Computed values

According to r2SCAN, a Sb_{Ca} center in CaMnF₆ in Fm3̄m (1/4 substitution) has a mean distance between the dopant and its 6 nearest neighbours of 1.896 Å.
According to PET-OMat-S (machine-learned potential), an Al_{Si} center in Sc₃SiC in Pm3̄m (1/7 substitution) has a ΔE_sub of 0.30 eV.
At the r2SCAN level, Pb substituting for Ge in alpha-GeTe in R3m (1 in 27) (remark: doubtful: the k-mesh, or the interpolation on it, may be too coarse) shows a c-axis lattice parameter of 11.25 Å and a mean distance between the dopant and its 6 nearest neighbours of 3.209 Å.
At the HISS level, FeZn₂ in Cmcm shows an electronic density of states near the Fermi level (within about 0.2 eV) of 0.263 states/eV per atom, a degree of spin polarisation around EF of -15.45 % and a maximum atom-resolved spin moment of 2.960 μ_B.
At the r2SCAN level, the LaYRuPd(110) surface in F4̄3m (film 4.9 angstroms in thickness) shows a mean nearest-neighbour (NN) spacing of 2.658 Å, a film thickness measured between the outermost atomic centers of 2.926 Å and a shortest interatomic distance of 2.498 Å.
At the r2SCAN+rVV10 level, Zr₂Co₂Sn in Cmmm shows an electronic density of states near the Fermi level (within about 0.2 eV) of 0.754 states/eV per atom.
According to WC, a (101) film of Ti3RuZn2 (about 9 Å thick ({310} on the underlying cubic axes), with Zr for the outermost Ti) has a net magnetization of 0.08 μB per atom.
According to v2-sregTM, CoAuIn in P3m1 has an electronic density of states near the Fermi level (within about 0.2 eV) of 0.586 states/eV per atom, a degree of spin polarisation around EF of -36.41 % and a maximum atom-resolved spin moment of 1.299 μ_B.
At the HSE06 level, Ba substituting for La (site 1 of 2) in MgLa3In12 in P4/mmm (1 in 6) shows an electronic density of states near the Fermi level (within about 0.4 eV) of 0.363 states/eV per atom.
According to PBEsol, a Mn_{Ta} center in Ta₃Ir in Pm3̄n (1/24 substitution) (remark: doubtful) has a ΔE_sub of 0.74 eV.
At the PET-MAD-S 1.6 (machine-learned potential) level, a neutral Gaᵢ center in Ga₅N₄P in R3m (30-atom supercell, referenced to the pure elements) shows an E_f of 4.51 eV.
According to r2SCAN, BaSnF6 in R-3m has a V/N of 15.1 A^3/atom.